DFT results

FeCo2Ni2 (R3m) / MACE-MPA-0 (machine-learned potential) (remark: without LO-TO splitting) / top optical phonon 247 cm⁻¹
C10F4N4S4 (P2_1/c), with the lattice vectors of C10H4N4S4 / r2SCAN+D3(BJ) (remark: without LO-TO splitting) / top optical phonon 1614 cm⁻¹
Co2Cu3Ni3 (Pm) / PET-OMat-S (machine-learned potential) (remark: without LO-TO splitting) / top optical phonon 274 cm⁻¹
Ru4Pt (Immm) / PET-OMat-S (machine-learned potential) (remark: without LO-TO splitting) / top optical phonon 219 cm⁻¹